First-principles data

## NH3 adsorbed on bare Ru(0001), coverage 0.99 per nm², intact
RPBE results
shortest bond from adsorbate N to surface Ru: 2.25 Å